Computed values

the yttrium cobalt phosphide Y$_{2}$Co$_{5}$P$_{2}$ (space group P4/mmm, No. 123) was studied in DFT-PBEsol, where its N(E) within ~0.2 eV of E$_{F}$ equals 0.628 states/eV per atom, its spin polarization P close to the Fermi level equals -30.03 % and its largest local spin magnetic moment μ$_{spin}$ equals 0.453 μ_B.
Within HSE06+D3, C$_{5}$H$_{13}$Cl$_{3}$N$_{2}$Cd (space group P2$_{1}$, No. 4) is found to have an average distance from the Cd site to its 5 nearest neighbors of 2.473 Å.
V$_{2}$CrMn$_{3}$ intermetallic (space group R$\bar{3}$m, No. 166) was studied in TM, where its N(E) within ~0.2 eV of E$_{F}$ equals 1.648 states/eV per atom.
Pb$_{3}$Sn$_{3}$S$_{4}$Se$_{2}$ (space group C2/m, No. 12) was studied in DFT (r2SCAN), where its ΔH$_{f}$ equals -0.53 eV/atom.
B2Al2AsSb3 (space group Fmm2) was studied in DFT (r2SCAN), where its atomic volume equals 22.2 Å3/atom.
Fe2BiSbO8 (space group Immm) was studied in HSE12s, where its total magnetic moment per atom equals 0.00 μB/atom.
InAl$_{7}$As$_{7}$P (space group Cm, No. 8) was studied in hybrid DFT (HSE06), where its average distance from the P site to its 4 nearest neighbors equals 2.438 Å.
Within DFT (r2SCAN), Fe$_{3}$CoPtNi$_{7}$ intermetallic (space group Pmmm, No. 47) is found to have a polycrystalline longitudinal elastic wave velocity v$_{l}$ of 5.903 km/s, a transverse elastic wave velocity in the polycrystal of 3.230 km/s and a Debye temperature from elastic constants of 477.0 K.
Within rMS-RPBEl, Mg4Ag3Ge (space group R-3m) is found to have a computed E$_{g}$ of 0.00 eV.
Within DFT (r2SCAN), the sodium thorium antimonide Na$_{2}$ThSb$_{2}$ (space group P$\bar{3}$m1, No. 164) (+2.25% [1$\bar{1}$00]/[11$\bar{2}$0] shear strain) is found to have a strain energy of 1.235 meV atom⁻¹ and a τ of 0.554 GPa.
Within MS2, CsCl-type CoSi (space group Pm-3m) is found to have an atomic volume of 10.6 Å3/atom.
the iron iridium nickel silicide Fe$_{2}$Ir$_{5}$Ni$_{2}$Si (space group P4/mmm, No. 123) was studied in PET-OMat-S (machine-learned potential), where its lowest ω$_{opt}$(Γ) (< 0 if imaginary) equals 50.95 cm^-1.
the barium copper chloride Ba$_{2}$CuCl$_{6}$ (space group I4/mmm, No. 139) was studied in OFR2, where its ΔH$_{f}$ equals -2.02 eV/atom.
CsBi2NbSe6 (space group C2/m) was studied in SevenNet-l3i5 (machine-learned potential) (remark: doubtful: it relaxed to a cell whose proportions differ from the given one's by over 8%), where its lowest ω$_{opt}$(Γ) (< 0 if imaginary) equals 22.39 cm^-1.
Within PBEsol+SOC, Mo$_{3}$Ta$_{5}$ intermetallic (space group P4/mmm, No. 123) is found to have a N(E) within ~0.2 eV of E$_{F}$ of 0.824 states/eV per atom.
Within MACE-MPA-0 (machine-learned potential), MgScRhPt intermetallic (space group P4$_{2}$/mmc, No. 131) is found to have an energy relative to the F$\bar{4}$3m ordering of 15.81 meV atom⁻¹.
YMn2O6 (space group P-31m) was studied in WC, where its total magnetic moment per atom equals 0.56 μB/atom.
MgHF (space group Pmn2$_{1}$, No. 31) was studied in LAK, where its orientationally averaged effective hole mass (harmonic average) equals 1.389 mₑ and its median optical excitation energy equals 9.966 eV.
VSn2Se6 (space group C2/m) was studied in vdW-DF-C09, where its total magnetic moment per atom equals 0.13 μB/atom.
Within r2SCAN+D3(BJ), SiH$_{3}$F$_{2}$NOS (space group P$\bar{1}$, No. 2) (0.5 GPa) is found to have an atomic volume of 12.6 Å3/atom.
Within hybrid DFT (HSE06), L12 Fe3Ga (space group Pm-3m) is found to have a total magnetic moment per atom of 1.98 μB/atom.
Within DFT (r2SCAN), Mg3Cd3S4Se2 (space group P3m1) (+1.5% biaxial strain in the (0001) plane) is found to have an atomic volume of 25.6 Å3/atom.
Within PET-OMat-S (machine-learned potential), ZrNb$_{2}$Ti$_{3}$Ge$_{2}$Si (space group Amm2, No. 38) ((010) biaxial strain, ε$_{∥}$ = +2.4%, ε$_{⊥}$ = 0) is found to have a strain energy of 18.98 meV atom⁻¹ and an avg. in-plane stress (+ = tension) of 7.067 GPa.
Within EAM (force field), TaFeNi$_{2}$ intermetallic (space group I4/mmm, No. 139) is found to have a lowest ω$_{opt}$(Γ) (< 0 if imaginary) of 153.6 cm^-1.
In$_{4}$AlPAs$_{4}$ (space group Cm, No. 8) ((001) biaxial strain, ε$_{∥}$ = +2%, ε$_{⊥}$ = 0) was studied in SevenNet-l3i5+D3(BJ) (machine-learned potential), where its strain energy equals 8.483 meV atom⁻¹ and its avg. in-plane stress (+ = tension) equals 2.441 GPa.
Bi$_{4}$Te$_{4}$SeS (space group P2/m, No. 10) (-2.25% [010] uniaxial strain, lateral dimensions fixed) was studied in optB88-vdW, where its computed min. direct gap equals 0.380 eV.
PbHg$_{4}$S$_{3}$Se$_{2}$ (space group C2/m, No. 12) was studied in hybrid DFT (HSE06), where its computed E$_{g}$ equals 0.00 eV.
Y2TaNbO8 (space group Pnc2) (at 12 GPa) was studied in DFT-PBEsol (remark: doubtful), where its conduction-band effective mass equals 1.04 mₑ.
PtTa2Te6 (space group P-1) was studied in vdW-DF (remark: doubtful: it includes the strain energy of another functional's geometry), where its ΔH$_{f}$ equals -0.21 eV/atom.
CaCu$_{2}$Sn$_{2}$ intermetallic (space group P4/nmm, No. 129) was studied in DFT (r2SCAN), where its atomic volume equals 21.0 Å3/atom.
Within DFT (r2SCAN), Ir$_{3}$CuAl$_{4}$ intermetallic (space group P2/m, No. 10) is found to have a reflectivity R(λ = 589 nm) of 51.50 %, a n(589 nm) of 2.856, an extinction coefficient k at 589 nm of 2.947, a n(193 nm) of 2.002 and an extinction coefficient k at 193 nm of 1.824.
the yttrium tantalum bismuth oxide YTaBi$_{2}$O$_{8}$ (space group Immm, No. 71) was studied in OFR2 (remark: doubtful: it includes the strain energy of another functional's geometry), where its ΔH$_{f}$ equals -2.13 eV/atom.